{"compound": "beta-Si3N4", "space_group": "P63/m", "system": "B on Si's site next to O on N's site", "method": "PBE0", "(2−/0) transition level above the valence band [eV]": 5.48}
{"compound": "GeNbRh", "space_group": "#216", "system": "boron-for-germanium substitution (BGe), growth conditions most conducive to defect formation", "method": "r²SCAN with HSE06 band edges", "remark": "further charges may be stable", "defect formation energy at mid-gap [eV]": 3.00}
{"compound": "B2CaO6Si", "space_group": "#148", "system": "fluorine-for-oxygen substitution (FO)", "method": "HSE", "(1−/1+) transition level above the valence band [eV]": 5.69, "(1−/1+) transition level below the conduction band [eV]": 2.16}
{"compound": "BaMoxW1−xO4 (x = 0.5)", "space_group": "#88", "system": "random substitutional alloy", "method": "r²SCAN", "volume [Å³/atom]": 17}
{"compound": "Y3Ni2Ge3", "space_group": "Cmcm", "system": "(010) surface, ending in 2 Y over 2 Ge", "method": "r²SCAN", "workfunction [eV]": 2.9}
{"compound": "tetragonal dibarium magnesium disilicate", "system": "nitrogen-for-oxygen substitution (NO), 2c site (0, 0.5, 0.86), most favorable growth conditions for this defect", "method": "r²SCAN with HSE06 band edges", "formation energy in the +1 charge state with the Fermi level at the valence band maximum [eV]": 1.02, "formation energy in the 0 charge state with the Fermi level at the valence band maximum [eV]": 2.12, "formation energy in the -1 charge state with the Fermi level at the valence band maximum [eV]": 4.75}
{"compound": "α-quartz silicon dioxide", "space_group": "#154", "system": "boron–nitrogen defect pair (BSi–NO)", "method": "r²SCAN", "(0/1+) donor level above the valence band [eV]": 1.66, "(1−/0) acceptor level above the valence band [eV]": 2.32, "(2−/1−) double acceptor level above the valence band [eV]": 4.88}
{"compound": "Y2.167Sc3.833WO12", "space_group": "#148", "system": "random substitutional alloy", "method": "r²SCAN", "average nearest-neighbor distance d(Y–O) [Å]": 2.27, "average nearest-neighbor distance d(Sc–O) [Å]": 2.15}